DFT results

r2SCAN+rVV10 predicts that substoichiometric polar Pca2_1 ZrO2 with uncompensated oxygen vacancies occupying 1.56% of the O sublattice ((001) film, in-plane strain 0% (biaxial), Zr32O63 cell, uniform P → −P with polar and spacer layers swapped) (remark: this method missed its lab check; real films switch at far lower fields) has an intrinsic coercive field from max. dE/dP along the path, forward switching of 10.9 MV/cm and an intrinsic coercive field from the maximum slope of the switching path, backward of 9.0 MV/cm.
r2SCAN+rVV10 predicts that polar orthorhombic (Pca21) HfO2 with Y on 6.25% of the cation sites and compensating vacancies on 1.56% of the O sites ((001) film at +1% biaxial strain, one quasi-random Hf30Y2O63 cell, uniform polarization reversal with the polar and spacer layers swapping roles) (remark: this method missed its lab check; real films switch at far lower fields) has an intrinsic coercive field from max. dE/dP along the path, forward switching of 20.6 MV/cm and an intrinsic coercive field from the maximum slope of the switching path, backward of 17.7 MV/cm.
DFT (LDA) gives polar orthorhombic (Pca21) ZrO2 with Sr on 6.25% of the cation sites and W on 6.25% of the cation sites (stress-free, one quasi-random Zr28Sr2W2O64 cell, uniform polarization reversal with oxygen crossing the cation planes, through Pbcm) (remark: the same calculation in r2SCAN+rVV10 missed its lab check; real films switch at far lower fields) an intrinsic coercive field from max. dE/dP along the path, forward switching of 14.7 MV/cm and an intrinsic coercive field from the maximum slope of the switching path, backward of 15.0 MV/cm.
r2SCAN+rVV10 gives the polar Pca2₁ phase of Hf0.5Zr0.5O2 with 3.12 cat.% Ba and compensating vacancies on 1.56% of O sites ((001) thin film, in-plane biaxial strain +1%, one Zr16Hf15BaO63 quasirandom supercell, homogeneous ferroelectric switching along the Pbcm path in which O²⁻ penetrates the cation planes) (remark: this method missed its lab check; real films switch at far lower fields) an intrinsic coercive field from max. dE/dP along the path, forward switching of 16.1 MV/cm and an intrinsic coercive field from the maximum slope of the switching path, backward of 16.0 MV/cm.
DFT (LDA) gives wurtzite-type AlN with calcium substituted on 8.33% and titanium on 8.33% of the cation sites (film orientation (0001), biaxial strain -1%, one Al40Ca4Ti4N48 SQS, switching path: uniform, via layered hexagonal) (remark: the same calculation in r2SCAN+rVV10 missed its lab check; real films switch at far lower fields) an intrinsic coercive field from max. dE/dP along the path, forward switching of 35.0 MV/cm and an intrinsic coercive field from the maximum slope of the switching path, backward of 33.9 MV/cm.
r2SCAN+rVV10 gives polar orthorhombic (Pca21) HfO2 with Ca on 6.25% of the cation sites and compensating vacancies on 3.12% of the O sites ((111) film at -2% biaxial strain, one quasi-random Hf30Ca2O62 cell, uniform polarization reversal with oxygen crossing the cation planes, through Pbcm) (remark: this method missed its lab check; real films switch at far lower fields) an intrinsic coercive field from max. dE/dP along the path, forward switching of 17.0 MV/cm and an intrinsic coercive field from the maximum slope of the switching path, backward of 19.3 MV/cm.
DFT (PBEsol) gives wurtzite-type AlN with strontium substituted on 8.33% and tin on 8.33% of the cation sites (zero external stress, single Al40Sr4Sn4N48 SQS cell, concerted ferroelectric switching via layered hexagonal geometry) (remark: the same calculation in r2SCAN+rVV10 missed its lab check; real films switch at far lower fields) an intrinsic coercive field from max. dE/dP along the path, forward switching of 28.8 MV/cm and an intrinsic coercive field from the maximum slope of the switching path, backward of 27.7 MV/cm.
DFT (LDA) gives the polar Pca2₁ phase of ZrO2 with 6.25 cat.% In and compensating vacancies on 1.56% of O sites (film orientation (111), biaxial strain -2%, one Zr30In2O63 SQS, switching path: uniform, via tetragonal) (remark: the same calculation in r2SCAN+rVV10 missed its lab check; real films switch at far lower fields) an intrinsic coercive field from max. dE/dP along the path, forward switching of 9.8 MV/cm and an intrinsic coercive field from the maximum slope of the switching path, backward of 9.1 MV/cm.
r2SCAN+rVV10 gives polar orthorhombic (Pca21) Hf0.5Zr0.5O2 with Y on 12.5% of the cation sites and Mo on 6.25% of the cation sites (stress-free, one quasi-random Hf13Zr13Y4Mo2O64 cell, uniform polarization reversal through the tetragonal structure) (remark: this method missed its lab check; the tetragonal structure is distorted; real films switch at far lower fields) an intrinsic coercive field from max. dE/dP along the path, forward switching of 9.4 MV/cm and an intrinsic coercive field from the maximum slope of the switching path, backward of 9.1 MV/cm.
r2SCAN+rVV10 predicts that the polar Pca2₁ phase of HfO2 with 6.25 cat.% Gd and compensating vacancies on 1.56% of O sites ((001) layer under equibiaxial strain of +2%, one Hf30Gd2O63 special quasi-random cell, domain-wall-free switching with interchange of spacer and polar sublayers) (remark: this method missed its lab check; the path passes a structure below both polar states; probably an upper bound; real films switch at far lower fields) has an intrinsic coercive field from max. dE/dP along the path, forward switching of 20.5 MV/cm and an intrinsic coercive field from the maximum slope of the switching path, backward of 26.9 MV/cm.
DFT (PBEsol) predicts that polar o-Hf0.5Zr0.5O2 co-doped on the cation sublattice with Ge (6.25%) and Ce (6.25%) (zero stress, single Hf14Zr14Ge2Ce2O64 SQS, homogeneous polarization switching via Pbcm, O ions crossing the cation planes) (remark: the same calculation in r2SCAN+rVV10 missed its lab check; real films switch at far lower fields) has an intrinsic coercive field from max. dE/dP along the path, forward switching of 17.2 MV/cm and an intrinsic coercive field from the maximum slope of the switching path, backward of 16.8 MV/cm.
DFT (r2SCAN) predicts that the polar Pca2₁ phase of ZrO2 with 6.25 cat.% Sr and compensating vacancies on 3.12% of O sites ((001) thin film, in-plane biaxial strain +2%, one Zr30Sr2O62 quasirandom supercell, homogeneous ferroelectric switching along the Pbcm path in which O²⁻ penetrates the cation planes) (remark: the same calculation in r2SCAN+rVV10 missed its lab check; real films switch at far lower fields) has an intrinsic coercive field from max. dE/dP along the path, forward switching of 15.7 MV/cm and an intrinsic coercive field from the maximum slope of the switching path, backward of 15.7 MV/cm.